First-principles data

[r2SCAN+rVV10//rev-vdW-DF2] CpH adsorbed on Al/Cu-terminated θ-CuAl2(101) (remark: the same calculation in rev-vdW-DF2 missed its lab check on binding energies): Gibbs free energy change on adsorption (harmonic) at 200 °C and 10 Pa = 0.43 eV, Gibbs free energy change on adsorption (harmonic) at 300 °C and 10 Pa = 0.70 eV, Gibbs free energy change on adsorption (harmonic) at 400 °C and 10 Pa = 0.98 eV
[rev-vdW-DF2] CH3C(CH2)CH3 adsorbed on Al-terminated NiAl(100) (remark: this method missed its lab check on binding energies): Gibbs free energy change on adsorption (harmonic) at 200 °C and 10 Pa = -0.32 eV, Gibbs free energy change on adsorption (harmonic) at 300 °C and 10 Pa = -0.05 eV, Gibbs free energy change on adsorption (harmonic) at 400 °C and 10 Pa = 0.21 eV
[r2SCAN+rVV10//rev-vdW-DF2] AlCl₂F on Al-terminated D0₂₃-ZrAl₃(110) (remark: the same calculation in rev-vdW-DF2 missed its lab check on binding energies): Gibbs free energy change on adsorption (harmonic) at 200 °C and 10 Pa = -1.16 eV, Gibbs free energy change on adsorption (harmonic) at 300 °C and 10 Pa = -0.90 eV, Gibbs free energy change on adsorption (harmonic) at 400 °C and 10 Pa = -0.64 eV
[optB88-vdW//rev-vdW-DF2] Al(C2H5)2Cp adsorbed on Al/Cu-terminated η2-CuAl(001) (axes b < c < a) (remark: the same calculation in rev-vdW-DF2 missed its lab check on binding energies; an adsorbate's ring lies on the surface, and has nearly left its metal): Gibbs free energy change on adsorption (harmonic) at 200 °C and 10 Pa = -0.21 eV, Gibbs free energy change on adsorption (harmonic) at 300 °C and 10 Pa = 0.12 eV, Gibbs free energy change on adsorption (harmonic) at 400 °C and 10 Pa = 0.45 eV
[optB88-vdW//rev-vdW-DF2] AlH₂(CH₃) adsorbate on the Al/Ru-terminated RuAl(110) facet (remark: the same calculation in rev-vdW-DF2 missed its lab check on binding energies; a bond is so stretched that an adsorbate may be little more than its pieces): Gibbs free energy change on adsorption (harmonic) at 200 °C and 10 Pa = -2.54 eV, Gibbs free energy change on adsorption (harmonic) at 300 °C and 10 Pa = -2.30 eV, Gibbs free energy change on adsorption (harmonic) at 400 °C and 10 Pa = -2.06 eV
[r2SCAN+rVV10//rev-vdW-DF2] adsorbed Si₂H₆ on the silicon-terminated (210) surface of HfSi (indexed with b < c < a) (remark: the same calculation in rev-vdW-DF2 missed its lab check on binding energies; an adsorbate has partly split): Gibbs free energy change on adsorption (harmonic) at 200 °C and 10 Pa = -0.83 eV, Gibbs free energy change on adsorption (harmonic) at 300 °C and 10 Pa = -0.55 eV, Gibbs free energy change on adsorption (harmonic) at 400 °C and 10 Pa = -0.28 eV
[rev-vdW-DF2] HMe-amd adsorbed on Ni/Si-terminated NiSi(010) (axes b < a < c), HMe-amd: N,N'-dimethylacetamidine (remark: this method missed its lab check on binding energies): Gibbs free energy change on adsorption (harmonic) at 200 °C and 10 Pa = -0.76 eV, Gibbs free energy change on adsorption (harmonic) at 300 °C and 10 Pa = -0.43 eV, Gibbs free energy change on adsorption (harmonic) at 400 °C and 10 Pa = -0.12 eV
[optB88-vdW//rev-vdW-DF2] HCHO adsorbed on Ir(100) (remark: the same calculation in rev-vdW-DF2 missed its lab check on binding energies): Gibbs free energy change on adsorption (harmonic) at 200 °C and 10 Pa = -0.11 eV, Gibbs free energy change on adsorption (harmonic) at 300 °C and 10 Pa = 0.16 eV, Gibbs free energy change on adsorption (harmonic) at 400 °C and 10 Pa = 0.43 eV